Calculated properties

| Formula | Space group | Case | Theory | Remark | O 1s XPS chemical shift vs. the equivalent site in the defect-free crystal [eV] | O 1s binding energy minus its site-averaged value in the defect-free lattice [eV] | O 1s BE shift due to initial-state effects, relative to the same lattice site in the pristine bulk [eV] | Core-hole screening component of the oxygen 1s XPS chemical shift vs. the same crystallographic site in the defect-free crystal [eV] |
|---|---|---|---|---|---|---|---|---|
| InGaZnO4 | P2/m | Si on Ga's site next to a vacancy of In, Ga and Zn ordered in rows, charge -2, on the In site with 6 O at 2.15 to 2.21 Å, atom: O with 1 Si at 1.65 Å and 2 Zn at 2.04 to 2.05 Å, 1.7 Å from the defect | r²SCAN ΔSCF | such values missed their lab check | 0.16 | 0.23 | -0.22 | 0.38 |